[r2SCAN+rVV10] bare (110) face of tungsten, reaction MoF6 → MoF5* + F* at a full inhibitor layer of acetic acid (bound by AcOH → C2H3O2* + ½ H2; 7.4 per nm²), less one molecule per cell,, 1.48 nm² surface unit cell (remark: not checked against measurements; a product has no bond to the surface, and might desorb): reaction energy (from the separated reactants to the adsorbed products) = -2.30 eV
[PBEsol] otherwise pristine 2×1-reconstructed silicon (001) surface, band of the Si-H stretch of SiH bonded to Ge and two Si (one mode per cell) at the reacting site before the step H* + H* → H2(g) (at the two atoms of one dimer (Si-H and Ge-H)), 2.4 nm² supercell: mean length of the stretching bonds = 1.505 Å
[HSE06 ΔSCF on r2SCAN+rVV10 geometries] clean (0001) face of Al2O3 in the alpha phase, surface Al atom (bonded to 3 O, and to C of the adsorbate; 0.7 Å above the adsorbate-free surface's top heavy atom) beside reacted SiHMe3 (split into C2H7Si (on Al and O) and CH3 (on Al)), coverage 0.73 × 10¹⁴ cm⁻² (remark: its lab check passed, but had no case like this; its calibration, in a metal, may not carry over; other products may be lower): core-level Al 2p3/2 binding energy (from the vacuum level of the adsorbate-free surface, calibrated to one measured line) = 77.92 eV
[HSE06 on r2SCAN geometries] GaAs (F-43m), [11-2] shear on (111) at fixed hydrostatic p = 8 GPa, other σ_ij relaxed, σ and ε taken with respect to the unsheared state at p (remark: on a coarse k-mesh that may miss the band edges): band gap (at r2SCAN's highest stress) = 0.00 eV
[r2SCAN+rVV10] SiH3(NiPr2) adsorbed on AlN(0001), with NH2 on three in four of the top Al atoms and NH3 on the rest, coverage 1.00 per nm², intact (remark: the slab has an unscreened polarization field): shortest nonbonded distance from adsorbate H to surface H = 2.25 Å
[PBEsol] antipolar HfO2, orthorhombic, SG 61 (Pbca), lattice-matched to the polar phase's (101) plane under 0% biaxial strain, in its own preferred orientation by energy (remark: not checked against measurements): shortest edge of the pseudocubic cell = 5.018 Å, middle edge of the pseudocubic cell = 5.042 Å, longest edge of the pseudocubic cell = 5.212 Å
[r2SCAN-D4//PBE0-D3(BJ)] the gas-phase reaction SnMe3(OtBu) → SnMe3(OH) + Me2C=CH2 (remark: not checked against measurements): reaction enthalpy at 298 K = 61.5 kJ/mol
[ωB97M-V//ωB97X-D3(BJ)] the gas-phase dissociative electron attachment e⁻ + HfH2F → HfH2 + F⁻ (remark: not checked against measurements; a structure keeps a stray imaginary mode; spin-contaminated): thermochemical threshold energy at 0 K = 3.69 eV
[RPBE ΔSCF on r2SCAN+rVV10 geometries] adsorbate-free Ru (0001) facet, C atom (in C11H13Hf; bonded to H, 2 C and Hf, and to Ru of the surface; one of 2 alike) of reacted HfCp2Me2 (split into C11H13Hf (on Ru) and CH3 (on Ru)), coverage 0.99 × 10¹⁴ cm⁻² (remark: not checked against measurements; other products may be lower): core-level C 1s binding-energy shift (relative to C bonded to H, 2 C and Hf in gaseous HfCp2Me2, after adding the adsorbate-free surface's work function) = -0.55 eV
[r2SCAN ΔSCF on r2SCAN+rVV10 geometries] gaseous bis(cyclopentadienyl)dimethylhafnium (HfCp2Me2), Hf atom (bonded to 12 C), in the isolated-molecule limit (remark: its lab check passed, but lacked some of these elements; its calibration, in a metal, may not carry over; less sure for a transition metal in a compound): core-level Hf 4f7/2 binding energy (from the vacuum level, calibrated to one measured line) = 20.96 eV
[r2SCAN on r2SCAN+rVV10 geometries] OH-terminated α-cristobalite SiO2(101) bearing 4.9 single Si–OH groups per square nanometer, intact adsorbed NMe3, coverage 0.61 × 10¹⁴ cm⁻²: shift of the vacuum level by the adsorbate (relative to the adsorbate-free surface) = -0.52 eV
[CCSD(T)//ωB97X-D3(BJ)] gaseous FCO, name: fluoroformyl radical (remark: not checked against measurements): vertical ionization energy = 11.06 eV, vertical electron affinity = 1.28 eV, adiabatic electron affinity (the anion is much stretched) = 2.37 eV, anion vertical detachment energy (the anion is much stretched) = 3.73 eV
[r2SCAN] oxygen vacancy with incorporated hydrogen near the interface between amorphous Al2O3 and the amorphous InGaZnO4 beneath it, at a depth of 5.1 Å in amorphous Al2O3 from interface 1 (remark: one site in one model; not checked against measurements): binding energy (positive if bound) relative to a free H atom (charge +1 before and after) = 3.91 eV
[r2SCAN-D4/SMD//B3LYP-D4] transformation of Hf(OH)3(OAl(OH)2(H2O)) into Hf(OH)3(OOH) and Al(OH)3(H2O) by reaction with H2O2 under aqueous conditions, 1 M undissociated species in pure water, implicit solvent only (remark: checked against only a few measurements): Gibbs energy of reaction at 25 °C = 9.5 kJ/mol
[r2SCAN with HSE06 band edges + a polaron self-interaction correction] HfSiO4 (I41/amd), Al_Hf (remark: a charge may not be stable; the host's gap may be too narrow; the carriers probably lie mostly on the host's atoms; this method missed its lab check): transition level above valence band (0/-1) = 1.32 eV, transition level below conduction band (0/-1) = 5.92 eV
[r2SCAN+rVV10] clean silicon (001) surface with a 2×1 reconstruction, reaction NH3(g) → NH2* + H* (dissociative adsorption) at the two atoms of one dimer (bare Ge and bare Ge), surface cell area 2.36 nm²: length of the new N-Ge bond in the product = 1.85 Å, length of the new H-Ge bond in the product = 1.53 Å
[PBE0-D3(BJ)] gaseous BF3: dipole moment = 0.00 D, HOMO energy = -12.24 eV, theoretical HOMO-LUMO gap = 11.96 eV, zero-point energy = 32.9 kJ/mol, standard entropy at 298 K = 255 J/(mol K)
[HSE06] La on Hf's site in a stack of monoclinic HfO2(010) between Pt(111) electrodes, 2.3 Å from the electrode's outer plane at interface 1, at a site bonded to 7 O, 9.4×10¹³ per cm² (remark: one site in one model; includes another atom's leaving its site; run without spin; a hybrid's energy for a metal is a doubtful reference; not checked against measurements): formation energy at the electrode's Fermi level (against double hcp La and hcp Hf) = -0.18 eV
[HISS] 4H-SiC (P63mc), (v_C + v_C) complex, kk configuration on C sites, total magnetic moment 1 μ_B for q = -1 and 0 μ_B for q = -2 (remark: such values missed their lab check): vertical photoionization energy (electron release from charge -2) = 0.98 eV, vertical emission energy if radiative (hole capture at charge -2) = 2.70 eV
[RPBE//rev-vdW-DF2] conversion of surface-bound Al(CH3)3 and RhCl(PF3)2 into surface-bound Al(CH3)3Cl and Rh(PF3)2 on Rh(111) (remark: this method puts whole depositions too far uphill; a pose with a barely broken bond is lower): reaction energy (each species adsorbed separately) = 0.53 eV
[PBEsol] wz-GaN with a cation-site Gd concentration of 8.33%, (0001)-oriented film at 0% biaxial strain, single Ga44Gd4N48 special quasirandom structure (remark: not checked against measurements): longitudinal sound speed along c at open circuit = 7.15 km/s
[r2SCAN+rVV10//rev-vdW-DF2] Ti(CH3NCH2)(a) → Ti(a) + CH3NCH2(a) on the Ti5Si3(0001) surface terminated by both Si and Ti (remark: this method puts whole depositions too far uphill; run without spin, with rev-vdW-DF2's change with spin added; the program warned about an electronic state): reaction energy (each species adsorbed separately) = 0.26 eV
[RPBE//rev-vdW-DF2] NbAl3(102) slab (I4/mmm), axes: 3.8 × 3.8 × 8.6 Å (remark: not checked against measurements): work function = 3.98 eV
[r2SCAN+rVV10//rev-vdW-DF2] AlH(CH3)(ads) → Al(CH3)(ads) + H(ads) on RhAl(110) with mixed Al/Rh termination (remark: the same calculation in rev-vdW-DF2 missed its lab check; a bond is so stretched that an adsorbate may be little more than its pieces): activation barrier from the adsorbed reactant = 0.04 eV